- (100) TaNbWMo3 surface in P21/m, no. 11, thickness t = 13.5 Å: vdW-DF2 (remark: doubtful: it includes the strain energy of another functional's geometry) specific surface energy 2.3 J/m^2
- Ga3AlP3As in Pmm2, no. 25, tellurium substituting for phosphorus (site 3 of 6), site fraction 1/12: LDA (remark: doubtful: it includes the strain energy of another functional's geometry) substitution energy E_sub 1.5 eV